Computed values

interstitial O near the interface of GeO2 on Ge(001), 1.2 Å into the Ge from interface 1, bonded to 2 Ge at charge 0, bonded to 2 Ge at charge -2 by HISS (remark: one site in one model; one charge is only metastable; its rebonding leaves an atom further out short of a bond; not converged with the cell's size; its depth differs with its charge; the same calculation in HSE06 missed its lab check) → transition level above valence band of Ge (0/-1) 2.05 eV, transition level above valence band of Ge (0/-2) 1.41 eV
H_i in the interfacial region of HfO2 on Ge(001), 0.1 Å into the Ge from interface 2, the lower (001) face of Ge against HfO2, bonded to 1 O at charge +1, bonded to 1 O at charge -1 by HISS (remark: one site in one model; a metastable level in HSE06; includes a wider rearrangement of the stack; the H stays a proton, with its electrons on the stack's own atoms; the same calculation in HSE06 missed its lab check) → transition level above valence band of Ge (0/-1) 0.62 eV